Cd₂Rb₂Cl₃I₃ in P-4m2, No. 115 | PET-OMat-S (machine-learned potential) | lowest ω_opt(Γ) (< 0 if imaginary) -60.51 cm⁻¹
Fe₄C in Pm-3m, No. 221 | PET-OMat-S (machine-learned potential) | lowest ω_opt(Γ) (< 0 if imaginary) 139.1 cm⁻¹
Sn2GeSi in P-4m2, +1% biaxial strain in the (001) plane | PBE+D3(BJ) | lowest ω_opt(Γ) (< 0 if imaginary) 53.64 cm⁻¹
InAsAlN3 in P21 | PBEsol | lowest ω_opt(Γ) (< 0 if imaginary) 59.71 cm⁻¹
AlTiN₂ in Pmmn, No. 59 | MACE-MPA-0 (machine-learned potential) | lowest ω_opt(Γ) (< 0 if imaginary) 144.1 cm⁻¹
NiFe₄ in C2/m, No. 12 | PET-OMat-S (machine-learned potential) | lowest ω_opt(Γ) (< 0 if imaginary) 81.66 cm⁻¹
Te₂MoO₉ in Cmmm, No. 65 | SevenNet-l3i5 (machine-learned potential) | lowest ω_opt(Γ) (< 0 if imaginary) -268.4 cm⁻¹
delta-SnAu | r2SCAN | lowest ω_opt(Γ) (< 0 if imaginary) 49.35 cm⁻¹